Simulation summary

Calculations on a pair made of silicon incorporated on the arsenic sublattice and an arsenic vacancy defect in zinc-blende gallium monoarsenide (charge -1, spin 1/2, about C1 symmetry, nucleus: As with 4 Ga at 2.44 to 2.48 Å, 2.48 Å from the atom with the most spin) with HSE06 (remark: this charge is never the stable one) yield an arsenic-75 quadrupolar coupling constant CQ of 28.4 MHz, an EFG asymmetry parameter η of 0.36, a net unpaired spin inside the atomic Voronoi polyhedron of 0.061 electrons, a l = 0 projected spin population in the atom's PAW sphere of 0.005 electrons, a spin-up minus spin-down p occupation in the atom's PAW sphere of 0.024 electrons and an atomic d spin population ρd (PAW sphere) of 0.002 electrons.